Calculated properties

* clean (100) surface of germanium with p(2×2) ordering of buckled dimers, Cl atom (bonded to B, and to Ge of the surface) of intact adsorbed BCl3, areal coverage of 0.78 per square nanometer: r²SCAN ΔSCF on r²SCAN+rVV10 geometries (remark: its lab check passed, but had no case like this; partly dissociated, with a bond stretched by over 18%; at best metastable, as a reacted form is lower) core-level Cl 2p3/2 binding energy (from the vacuum level of the adsorbate-free surface, calibrated to one measured line) 203.55 eV
* hexagonal lanthanum sesquioxide (P-3m1, trigonal), complex formed by a substitutional hafnium impurity at the lanthanum site and a substitutional hafnium impurity at the lanthanum site (HfLa–HfLa), minimum-energy configuration at every charge state: DFT-HSE06 (remark: depends on the cell's size; its two charges lie on unlike sites or axes; it may have changed its form; not checked against measurements) transition level above the valence band top at a hydrostatic volume change of -1.5% (0/-2) 5.128 eV, transition level above the valence band top at +1% strain under uniaxial stress along [100] in the most favourable orientation (0/-2) 5.087 eV
* reaction Cu(iPr-amd)* → Cu* + iPr-amd* on Al-terminated θ-CuAl2(001) precovered with 0.5 iPr-amd per nm², 1.83 nm² cell, iPr-amd: N,N'-diisopropylacetamidinate: harmonic transition-state theory on optB88-vdW//rev-vdW-DF2 (remark: the same calculation in rev-vdW-DF2 missed its lab check on clean surfaces' barriers; the surface itself rearranges; the barrier may be far too high, as the top wasn't joined to the reactant; no saddle, as the path falls straight to the products; may be too fast, as any rise to the separated fragments isn't counted) log10 of the forward rate constant in s⁻¹ (200 °C) 8.5, log10 of the forward rate constant in s⁻¹ (300 °C) 9.1, log10 of the forward rate constant in s⁻¹ (400 °C) 9.5, log10 of the reaction probability per collision from the gas (300 °C, if the layer doesn't block it) 0.0
* monoclinic hafnium(IV) oxide, complex formed by a substitutional strontium impurity at the hafnium site and a substitutional tungsten impurity at the hafnium site (SrHf–WHf), charge -1, spin 1/2, about C1 symmetry, nucleus: W with 7 O at 1.88 to 2.23 Å, part of the defect and with the most spin: DFT-HSE06 (remark: transition-metal guests' couplings missed their lab check; much of the isotropic part may be the PAW potential's error; the PAW potential made test molecules' isotropic parts too large; the orbital term is left out, and may be large; the isotropic part lacks core polarization; in a test radical the isotropic part was over 25% off the all-electron value) principal ¹⁸³W hyperfine value (smallest in size) -119 MHz, principal ¹⁸³W hyperfine value (middle in size) -172 MHz, principal ¹⁸³W hyperfine value (largest in size) -242 MHz
* La- and H-doped o-Hf0.5Zr0.5O2 (Pca2₁), La on 3.12% of cation sites and H on 1.56% of anion sites, σ = 0, Zr16Hf15LaO63H SQS (one configuration), homogeneous P reversal through Pbcm, O anions traversing the metal planes: HSE06 on r²SCAN+rVV10 geometries computed band gap (at the transition state) 5.53 eV
* MoO2Cl2* dissociation to MoOCl2* + O* on CH3/Mo(321) with 7.2 CH3 species/nm², A = 1.11 nm²: r²SCAN+rVV10//rev-vdW-DF2 (remark: the same calculation in rev-vdW-DF2 missed its lab check on clean surfaces' barriers; the layer rearranges into a higher form than its reference, and a lower one may exist; the saddle has no imaginary mode on a rigid slab; the search may have missed a lower arrangement of the layer) activation barrier from the adsorbed reactant 0.47 eV
* amorphous ternary oxide containing indium and zinc in a mole ratio of 1 to 2, O atom (of a hydroxyl; neighbours Zn at 2.04 Å (which has 4 O), In at 2.16 Å (6 O), Zn at 2.20 Å (5 O); H at 0.974 Å; 0.97 Å from the defect) at interstitial H (charge +1; as a hydroxyl; nearest metals Zn at 2.4 Å, Zn at 2.5 Å, Zn at 2.5 Å, In at 2.6 Å and Zn at 2.6 Å): HSE06 on r²SCAN geometries (remark: such values missed their lab check; a learned potential made the glass) quadrupole coupling C_Q of ¹⁷O -5.60 MHz, field-gradient asymmetry η 0.32
* bare GaN(10-10), ordered monolayer of the phosphonic acid C8H19O3P (R-PO(OH)2 → RPO3H* + H*, R = octyl, H* on a surface anion): BEEF-vdW on rev-vdW-DF2 geometries (remark: this kind of calculation missed its lab check; at one density or more, protons moved, so the layer isn't quite the equation's product) packing density with the lowest energy per molecule (out of 2.43, 3.04 and 4.06) 3.04 molecules/nm²
* atomic nickel adsorbed on suspended monolayer 2H-WS2 subjected to 4% equibiaxial tension: DFT-HSE06 (remark: such sites, shapes and spins missed their lab check) net spin moment (charge +1) 1 μB, distance from the Ni atom to its nearest neighbour, S (charge +1) 2.27 Å, height of the Ni atom above the sheet's outer atomic plane (charge +1) 1.19 Å, Bader charge of the Ni atom (charge +1) 0.63 e, net spin moment (charge 0) 0.0 μB, distance from the Ni atom to its nearest neighbour, S (charge 0) 2.14 Å
* gaseous Sn(OH)(iPr-amd)⁺, doublet, cation of: (N,N'-diisopropylacetamidinato)(hydroxo)tin: ωB97X-D3(BJ) Hirshfeld charge on the Sn atom 0.53 e, Hirshfeld charge on the hydroxo ligand -0.23 e, Hirshfeld charge on the N,N'-diisopropylacetamidinato ligand 0.70 e, Hirshfeld spin population on the Sn atom 0.00, Hirshfeld spin population on the hydroxo ligand 0.01, Hirshfeld spin population on the N,N'-diisopropylacetamidinato ligand 0.99
* amorphous Ga-Zn oxide (Ga:Zn = 1:2), O atom (neighbours Zn at 1.88 Å (which has 4 O), Zn at 1.89 Å (4 O), Zn at 1.90 Å (5 O)), defect-free, quenched sample 1, 1 eV broadening, energy scale calibrated to ZnO's measured peak: r²SCAN with a full core hole (remark: such values missed their lab check; a learned potential made the glass) onset of the O K-edge absorption (where the cross-section reaches 0.25 Mb) 531.76 eV, centroid of the O K-edge absorption (over 528 to 548 eV) 538.53 eV, peak energy of the O K-edge absorption (1st of 3 peaks) 536.2 eV, peak energy of the O K-edge absorption (2nd of 3 peaks) 541.3 eV, peak energy of the O K-edge absorption (3rd of 3 peaks) 543.4 eV
* monoclinic ZrO2 (P21/c), Al on Zr's site next to Ga on Zr's site, charge -1, spin 1/2, about C1 symmetry, nucleus: Zr with 7 O at 2.05 to 2.35 Å, 4.89 Å from the atom with the most spin: r²SCAN on HSE06 geometries (remark: this charge is never the stable one) quadrupole coupling eQVzz/h of ⁹¹Zr -39.1 MHz, net spin on the atom (in its Voronoi cell) 0.001 electrons
* interstitial O near the interface of amorphous Al2O3 on amorphous In3GaZn2O8, 3.6 Å into the amorphous Al2O3 from interface 1, bonded to 1 Al + 1 In + 1 O at charge +1, bonded to 3 Al at charge -2, Fermi level at the VBM of amorphous In3GaZn2O8, against O2 molecules: HISS (remark: one site in one model; not converged with the cell's size; not checked against measurements) formation energy (charge -1) 3.73 eV
* the reaction SiClCH3* → CH3* + SiCl* on Si-terminated Mo5Si3(110): optB88-vdW//rev-vdW-DF2 (remark: the same calculation in rev-vdW-DF2 missed its lab check) activation barrier from the adsorbed reactant 1.63 eV
* an O vacancy near the interface of HfO2 on Si(001), 6.5 Å into the amorphous HfO2 from interface 1, the upper (001) face of Si against HfO2, total charge 0, reaction: the O vacancy + H2 → 2 H on its cations: HISS (remark: one path at one site in one model; the start was held apart, and is no minimum; the H2 is bound to the site; not checked against measurements) energy of the initial state relative to the neutral site alone and H2 in the gas 0.77 eV
* α-cristobalite SiO2(101) with 4.9 Q3 silanols (single Si-OH) per nm², reaction Fe(CO)5 → Fe(CO)4* + CO (neutral ligand's displacement), surface supercell of 1.63 nm²: r²SCAN+rVV10 Bader charge of the reacting O atom at the transition state -1.45 e, Bader charge of the reacting Fe atom at the transition state 0.92 e, Bader charge of the reacting C atom at the transition state 1.05 e
* bare rutile-phase TiO2 (110) substrate, Zn atom (in C2H5Zn; bonded to C, and to 2 O of the surface) of the adsorbed product of the step ZnEt2 → ZnEt* + Et*, areal coverage of 0.87 per square nanometer: r²SCAN+rVV10 (remark: the product may have lower forms) bond length Zn-C 1.93 Å, shortest bond length Zn-O (to the surface) 1.94 Å, longest bond length Zn-O (to the surface) 2.16 Å, height above the adsorbate-free surface's top heavy atom 1.1 Å
* net deposition reaction MoCl5 (g) + 13⁄3 SiH3Cl (g) -> MoSi2 (s) + 7⁄3 SiCl4 (g) + 13⁄2 H2 (g): rev-vdW-DF2 (remark: this method missed its lab check, putting depositions too far uphill) electronic reaction energy -5.23 eV, reaction free energy with each gas at 1 bar (200 °C) -6.64 eV, reaction free energy with each gas at 1 bar (300 °C) -6.89 eV, reaction free energy with each gas at 1 bar (400 °C) -7.15 eV
* hydrogen interstitial close to the amorphous La2O3/amorphous SiO2 interface, amorphous La2O3 layer, 4.0 Å away from interface 1, bonded to 1 oxygen when the charge is +2 and to 2 lanthanum when it is -1, Fermi level at the top of the valence band of amorphous La2O3, with respect to H2 molecules: DFT-r2SCAN (remark: one site in one model; its depth differs with its charge; not checked against measurements) formation energy (charge -1) 2.32 eV
* reaction Ni(dmap)2* → Ni(dmap)* + dmap* on Ni/Si-terminated NiSi(111) precovered with 3.9 I per nm², 1.54 nm² cell, dmap: 1-dimethylamino-2-propoxide: rev-vdW-DF2 (remark: this method missed its lab check on clean surfaces' barriers) activation barrier from the adsorbed reactant 0.44 eV
* amorphous ternary oxide containing indium and zinc in a mole ratio of 2 to 1, Zn atom (bonded to 4 O; 3.23 Å from the defect) at an O vacancy holding one H (charge +1; as H on metal; the missing O was bonded to 3 In and 1 Zn; nearest metals In at 2.1 Å, Zn at 2.4 Å, In at 2.6 Å, In at 2.7 Å and In at 3.0 Å): LAK on r²SCAN geometries (remark: such values missed their lab check; a learned potential made the glass; includes a lasting rearrangement of the glass) quadrupole coupling C_Q of ⁶⁷Zn 17.9 MHz
* H interstitial in amorphous InGaZnO4 (cooling rate 270 K/ps), avg. over sites: HISS (remark: a learned potential made the glass; not checked against measurements; some of its traps are shallow in r2SCAN, and may ionise in a larger cell) transition level below conduction band (+1/-1) -0.26 eV, transition level below conduction band (+1/-1, after any downhill hop at each charge) -0.23 eV
* Gd-doped tetragonal (P42/nmc) ZrO2 with Gd on 12.5% of cation sites and compensating vacancies on 3.12% of O sites, polar-phase (111) in-plane lattice, ε∥ = 0%, this phase in its lowest-energy epitaxial orientation, single quasirandom Zr28Gd4O62 supercell: HSE06 on r²SCAN+rVV10 geometries (remark: not checked against measurements; a more distorted form of the stress-free polar phase is lower; the tetragonal cell is distorted, and is tetragonal only on average; 4f levels left out) highest filled level relative to the polar Pca21 film's (aligned at the anions) -0.06 eV, lowest empty level relative to the polar Pca21 film's (aligned at the anions) 0.42 eV
* gas-phase silylation MoCp2Cl2 + SiH4 → Mo(SiH3)CpCl2 + CpH: PBE0-D3(BJ)//ωB97X-D3(BJ) (remark: not checked against measurements; part of the path wasn't followed, so the barrier may be higher) activation enthalpy at 298 K (from separated reactants, singlet path) 168.2 kJ/mol
* the aqueous cleavage of the Hf-O bond of Hf(OH)3-OHf(OH)3 (a cluster model of HfO2) by H3PO4, 1 further explicit water, etchant at 1 mol/L, a path on which the metal first binds the new group: PBE0-D3(BJ)/SMD//B3LYP-D4 (remark: this method missed its lab check; in ωB97M-V/SMD it lies below a neighboring minimum, so is no barrier from that side; includes the metal's uptake of water; the metal may hold too few waters; forms with a further bridge, which can be much lower, were left out) Gibbs energy of the first transition state relative to the separated reactants (Hf-O forms, 25 °C) -50.7 kJ/mol
* Ta-terminated (0001) face of θ-TaN, ordered monolayer of the phosphonic acid C8H19O3P (R-PO(OH)2 → RPO3H* + ½ H2, R = octyl), areal density 4.48 nm⁻², 1-molecule supercell: BEEF-vdW on rev-vdW-DF2 geometries (remark: not checked against measurements; the uncoated surface has a lower, rebuilt form) reaction energy per molecule (from the uncoated surface and the gas, negative if favourable) -3.08 eV
* In-Ga-Zn oxide (amorphous, 2:1:3 metal atomic ratio), Ga atom (with a share of the trapped electrons; neighbours O at 1.87, 1.90 and 1.93 Å; nearest metal Zn at 2.69 Å; 1.65 Å from the defect) at an O vacancy (charge 0; the missing O was bonded to 1 In, 1 Ga and 1 Zn; nearest metals Ga at 1.7 Å, Zn at 1.7 Å, In at 2.2 Å, In at 3.0 Å and Zn at 3.3 Å): HSE06 on r²SCAN geometries (remark: such values missed their lab check; a learned potential made the glass) quadrupole coupling C_Q of ⁷¹Ga -16.8 MHz, field-gradient asymmetry η 0.86
* decomposition of surface-bound Ir(CH2CHCH2) to surface-bound Ir(CH2CCH2) and H on Ir(111) with 5.8 coadsorbed N atoms per nm², A = 1.03 nm²: rev-vdW-DF2 (remark: this method missed its lab check on clean surfaces' barriers; the barrier may be too low, as DFT didn't follow the whole path; DFT didn't follow the whole path) activation barrier from the adsorbed reactant 1.61 eV, reverse activation barrier from the separately adsorbed products 0.51 eV
* antipolar orthorhombic (Pbca) HfO2 with Y on 6.25% of the cation sites and compensating vacancies on 1.56% of the O sites, clamped to the polar phase's (001) plane at +1% biaxial strain, in its own lowest orientation, one quasi-random Hf30Y2O63 cell: HSE06 on r²SCAN+rVV10 geometries (remark: not checked against measurements) energy relative to the polar Pca21 film -9.2 meV per formula unit
* the reaction Al(C2H5)(dmap)* → Al(dmap)* + C2H5* on Al-terminated NiAl(100), dmap: 1-dimethylamino-2-propoxide: rev-vdW-DF2 (remark: this method puts whole depositions too far uphill) reaction energy (each species adsorbed separately) -0.28 eV
* h-boron nitride (P63/mmc, hexagonal), nitrogen on the boron site (NB), N↑ − N↓ equivalent to 1 μB at q = +1 and 0 μB at q = 0: DD-r²SCAN mass-weighted displacement ΔQ between the charge states (+1/0) 1.81 amu^½ Å, largest displacement of an atom between the charge states (+1/0) 0.41 Å
* aniline adsorbed on AlN(0001), with OH on three in four of the top Al atoms and H2O on the rest, not dissociated, surface concentration 1.00E14 cm-2: RPBE-D3//r²SCAN+rVV10 (remark: not checked against measurements; the slab has an unscreened polarization field; the surface is metastable, as it has a lower form) adsorption energy (negative if bound) -0.62 eV